According to GW (G₀W₀@PBE), In2Te5 (space group I4/m, no. 87) has a calculated electronic band gap of 1.22 eV.
At the HSE06@PBE level, Sr2ZnWO6 (space group P21/c) shows a calculated electronic band gap of 4.99 eV.
At the HSE06@PBE level, a Ge2NPO(010) slab (space group Cc, no. 9) (slab thickness = 6.2 Å) shows a calculated electronic band gap of 2.24 eV.
According to PBEsol, a HfGeO4(001) slab (space group P2/c, no. 13) (slab thickness = 7.4 Å) has a calculated electronic band gap of 2.61 eV.
According to r2SCAN, a Rb2SiF6(110) slab (space group Fm-3m, no. 225) (slab thickness = 9.1 Å) has a calculated electronic band gap of 7.63 eV.
At the PBEsol level, a BAlAsBi(11-20) slab (space group R3m, no. 160) (slab thickness = 5.9 Å) (remark: doubtful: the gap is so narrow that the bands may be crossed or inverted) shows a calculated electronic band gap of 0.10 eV.
At the PBEsol level, a Si2CN4(100) slab (space group Aea2, no. 41) (slab thickness = 11.0 Å) shows a calculated electronic band gap of 3.71 eV.
According to PBEsol, a HfBiZn(110) slab (space group P4/mmm, no. 123) (slab thickness = 9.1 Å) has a calculated electronic band gap of 0.00 eV.